1. WO$_{3}$ [Pbcm], [100] axis strained by +1.5%, remaining dimensions unchanged: PET-OMat-S (machine-learned potential) (remark: doubtful) elastic strain energy 2.787 meV atom⁻¹, uniaxial stress (tension positive) 3.564 GPa
2. Ge$_{2}$Si [P-3m1], -0.75% (0001) biaxial strain: PBEsol elastic strain energy 1.457 meV atom⁻¹, average of the two in-plane principal stresses (tension taken as positive) -1.444 GPa
3. ordered Mg$_{0.6}$Zn$_{0.4}$O [C2/m], -0.75% (010) biaxial strain: r2SCAN+D3(BJ) elastic strain energy 1.285 meV atom⁻¹, average of the two in-plane principal stresses (tension taken as positive) -2.963 GPa
4. LaCuO2 [P63/mmc], +0.5% biaxial strain in the (0001) plane: TM elastic strain energy 0.298 meV atom⁻¹, average of the two in-plane principal stresses (tension taken as positive) 0.889 GPa
5. K$_{2}$HgSnSe$_{4}$ [I-42m], +3% (001) biaxial strain, out-of-plane dimension fixed: r2SCAN elastic strain energy 7.605 meV atom⁻¹, average of the two in-plane principal stresses (tension taken as positive) 1.298 GPa
6. Ba2ScBiO6 [R-3], -2% biaxial strain in the (0001) plane: mBEEF elastic strain energy 10.39 meV atom⁻¹, average of the two in-plane principal stresses (tension taken as positive) -5.511 GPa
7. TaW4 [R-3m], -1% biaxial strain in the (11-20) plane: PET-OMAD-S (machine-learned potential) elastic strain energy 4.322 meV atom⁻¹, average of the two in-plane principal stresses (tension taken as positive) -4.392 GPa
8. ZrGa$_{2}$ [P6/mmm], +4.5% shear deformation between [0001] and [11-20]: MACE-MPA-0 (machine-learned potential) elastic strain energy 11.71 meV atom⁻¹, shearing stress 4.729 GPa
9. B$_{3}$PAsSb [P3m1], -2.25% (0001) biaxial strain, out-of-plane dimension fixed: MS-B86bl elastic strain energy 16.93 meV atom⁻¹, average of the two in-plane principal stresses (tension taken as positive) -8.568 GPa
10. BN [P-6m2], -1.5% uniaxial deformation along [1-100]: rev-vdW-DF2 elastic strain energy 5.433 meV atom⁻¹, uniaxial stress (tension positive) -12.96 GPa
11. AlB$_{2}$ [P6/mmm], +0.5% uniaxial deformation along [0001]: MACE-MPA-0 (machine-learned potential) elastic strain energy 0.177 meV atom⁻¹, uniaxial stress (tension positive) 1.371 GPa
12. ZnCN2 [R-3m], -2.4% biaxial strain in the (11-20) plane: PET-MAD-S 1.6 (machine-learned potential) elastic strain energy 10.50 meV atom⁻¹, average of the two in-plane principal stresses (tension taken as positive) -6.769 GPa
13. zinc blende GaAs [F-43m], +6.75% shear deformation between [001] and [110]: PET-OMAD-S (machine-learned potential) elastic strain energy 15.99 meV atom⁻¹, shearing stress 3.308 GPa
14. Cs$_{2}$MgH$_{4}$ [I4/mmm], -0.8% uniaxial deformation along [100]: SevenNet-l3i5+D3(BJ) (machine-learned potential) elastic strain energy 0.150 meV atom⁻¹, uniaxial stress (tension positive) -0.315 GPa
15. InGaBP$_{3}$ [P6$_{3}$mc], -1% (0001) biaxial strain: PET-OMAD-S (machine-learned potential) elastic strain energy 1.957 meV atom⁻¹, average of the two in-plane principal stresses (tension taken as positive) -1.694 GPa
16. SrCaYAgSe4 [P2/m], -1.6% biaxial strain in the (001) plane: r2SCAN elastic strain energy 4.079 meV atom⁻¹, average of the two in-plane principal stresses (tension taken as positive) -1.577 GPa